Calculated properties

compound; space group; system; functional; result
LaIn2BiTe4; P2/m; +3.6% biaxial strain in the (001) plane; SevenNet-l3i5 (machine-learned potential); "E(ε) − E(0) 8.443 meV atom⁻¹; mean biaxial stress (tension positive) 0.953 GPa"
cubic boron arsenide; F-43m; -1.5% uniaxial strain along [001]; r²SCAN+D3(BJ)-ATM; "E(ε) − E(0) 2.552 meV atom⁻¹; uniaxial stress σ (positive in tension) -3.999 GPa"